We ran r2SCAN on Cs2Cd2O3 (P2_1/c, monoclinic) and found that its m* of holes at 11° from the normal to (001) is 1.4 m0, its hole effective mass along [010] is 3.1 m0 and its hole effective mass at 11 degrees from the crystallographic a direction is 5.3 m0. We ran r2SCAN on Y3SiN (Cmcm, orthorhombic) and found that its plasma frequency is 2.78 eV, its rms Fermi velocity ⟨v_F²⟩^(1/2) is 3.40 ×10⁵ m/s, its ρ0λ product is 25.3 ×10⁻¹⁶ Ω m², its plasma frequency along the direction where it is lowest is 0.94 eV, its largest intraband plasma frequency is 4.34 eV and its electrical resistivity times electron mean free path (ρ·λ) for transport along the best axis is 11.6 ×10⁻¹⁶ Ω m². We ran r2SCAN on BaMgAsH (P3m1, trigonal) and found that its n-type DOS effective mass is 1.6 m0, its 300 K effective density of conduction-band states NC is 5e+19 cm^-3, its E_CB2 − E_CB1 is 1.23 eV, its effective mass of holes is 0.72 m0, its hole DOS effective mass is 0.71 m0 and its effective density of states in the valence band at 300 K is 1.5e+19 cm^-3. We ran r2SCAN+U on NiAlCrO4 (P4_1, tetragonal) and found that its nickel electric field gradient (Vzz) is 5.66 ×10²¹ V/m², its η of the EFG at Ni is 0.35, its absolute value of eQV_zz/h at the nickel nucleus is 22.2 MHz, its position of the highest-frequency peak in the nickel NQR spectrum is 11.3 MHz, its aluminum electric field gradient (Vzz) is -0.66 ×10²¹ V/m² and its η of the EFG at Al is 0.78. We ran r2SCAN on LaPtAl3 (I4mm) and found that its elastic stiffness C11 is 160 GPa, its elastic stiffness C12 is 49.8 GPa, its elastic stiffness C13 is 75.6 GPa, its elastic stiffness C33 is 164 GPa, its elastic stiffness C44 is 52.5 GPa and its elastic stiffness C66 is 48.8 GPa. When Sr5CaO6 (C2/m) is calculated with r2SCAN, the K0 is 96 GPa. When SnReF6 (Fm-3m) is calculated with r2SCAN, the avg. Bader charge (Sn) is 1.78 e, the avg. Bader charge (Re) is 2.56 e and the avg. Bader charge (F) is -0.72 e. We ran r2SCAN+rVV10 on CdUO2(TeO3)2 (C2/m, monoclinic) and found that its calculated direct gap Eg^dir is 2.26 eV and its calculated band gap in the presence of spin-orbit coupling is 2.09 eV. We ran r2SCAN on ZrIrPtZn (I-4m2, tetragonal) and found that its CIELAB lightness is 77, its color coordinate a* is 0.00, its b* value is -2 and its chroma in the CIE L*a*b* colour space is 2. When Cs2KMnCl6 (I4/mmm, tetragonal) is calculated with r2SCAN+U+rVV10, the calculated electronic band gap is 0.54 eV. When MgWO4 (Pbcn) is calculated with r2SCAN, the elastic stiffness C11 is 197 GPa, the elastic stiffness C12 is 83.2 GPa, the elastic stiffness C13 is 84.0 GPa, the elastic stiffness C22 is 196 GPa, the elastic stiffness C23 is 74.1 GPa and the elastic stiffness C33 is 250 GPa. We ran r2SCAN on Ca2Pd3Ga4 (Fmmm) and found that its imaginary part of the interband dielectric function at 0.5 eV is 88, its imaginary part of the interband dielectric function at 0.75 eV is 63, its imaginary part of the interband dielectric function at 1 eV is 47, its imaginary part of the interband dielectric function at 1.25 eV is 36, its imaginary part of the interband dielectric function at 1.5 eV is 27 and its imaginary part of the interband dielectric function at 2 eV is 14.